1. sapphire (Al2O3), Mo replacing Al (Mo_Al), charge -1, spin 1, about C3 symmetry, nucleus: Al with 6 O at 1.80 to 1.99 Å, 3.49 Å from the atom with the most spin, mean of 3 alike: DD-PBE0 on HSE06 geometries (remark: the isotropic part lacks core polarization) isotropic ²⁷Al HFCC 8.08 MHz, ²⁷Al anisotropic hyperfine constant b (A∥ = a + 2b) 0.73 MHz
2. 2H-AlN, vacant Al site paired with Sc replacing Al (Va_Al–Sc_Al), charge -2, spin 1/2, about C1 symmetry, nucleus: Al with 4 N at 1.88 to 1.90 Å, 4.6 Å from the atom with the most spin: PBEsol on HSE06 geometries (remark: the isotropic part lacks core polarization) isotropic ²⁷Al HFCC 5.95 MHz, ²⁷Al anisotropic hyperfine constant b (A∥ = a + 2b) 1.15 MHz